{"compound": "UPt2GaSi", "space_group": "P4/nmm", "method": "DFT (r2SCAN)", "volume per atom [Å3/atom]": 18}
{"compound": "Na2FeO3 (sodium iron oxide)", "space_group": "C2, monoclinic", "method": "DFT (r2SCAN)", "remark": "the magnetic order is undecided", "largest site-resolved magnetic moment [Bohr magnetons]": 3.82, "Js [T]": 0.00, "E(lowest non-FM order) − E(FM) [meV per magnetic atom]": -31}
{"compound": "LaB6 (lanthanum boride)", "space_group": "Pm-3m, cubic", "method": "DFT (PBE)", "density ρ [g/cm^3]": 4.72, "E_coh per atom [eV/atom]": 6.52, "DOS(EF) [per eV per atom]": 0.12, "measured": "density = 4.72 g/cm³ (cubic, CsCl type), cohesive energy = 6.249 eV per atom (atomisation enthalpy at 298 K, laser-induced fluorescence)"}
{"compound": "inverse Heusler Fe2NiGa", "method": "DFT (r2SCAN)", "formation energy [eV/atom]": -0.2}